Computed values

[one-shot HSE06 on r2SCAN+rVV10 orbitals and geometries] freestanding HfO2 membrane with (100) faces and 6 cation layers, derived from the antipolar orthorhombic Pbca polymorph, reference cell for hkl: 10.0 × 5.2 × 5.0 Å, adsorbate loading per face: 1 HF per 26 Å² (remark: not checked against measurements; sensitive to the arrangement of H; the k-mesh can miss a band edge): average ionization potential of the two surfaces = 8.94 eV, mean of the top- and bottom-surface EAs = 2.88 eV, calculated Eg (counting any surface states) = 6.06 eV
[one-shot HSE06 on r2SCAN+rVV10 orbitals and geometries] vacuum-separated ZrO2 (110) slab containing 6 cation planes and constructed from the tetragonal structure (space group P42/nmc), indexing cell: 3.6 × 3.6 × 5.2 Å, surface substitution: O → 2 F, count on each face: 2 per 26 Å² cell (remark: this method missed its lab check; it may have no barrier to the lower form; only metastable; the k-mesh can miss a band edge): ionization energy from the bulk VBM at the surface with the higher vacuum level = 9.03 eV, depth of the bulk valence band maximum below the lower of the two surface vacuum levels = 8.91 eV
[r2SCAN+rVV10] a free-standing (001) film of 12 cation layers cut from polar orthorhombic (Pca21) Hf0.5Zr0.5O2, polar axis c, Hf and Zr in alternate planes, with 2 H2O taken up on each face and 1 × (H⁺ taken off on the positive face and H⁺ added on the negative face) per 26 Å² cell (remark: not checked against measurements; sensitive to the arrangement of H; the k-mesh can miss a band edge): ionization potential of the positively poled surface = 6.01 eV, ionization energy of the negative polar surface = 5.00 eV, EA (positive polar face) = 1.98 eV, P− surface electron affinity = 0.96 eV, calculated Eg (counting any surface states) = 4.03 eV
[one-shot HSE06 on r2SCAN+rVV10 orbitals and geometries] isolated TiO2(001) slab of 4 cation layers cleaved from bulk anatase (I41/amd), adsorbate-free (remark: not checked against measurements; the k-mesh can miss a band edge): average ionization potential of the two surfaces = 7.50 eV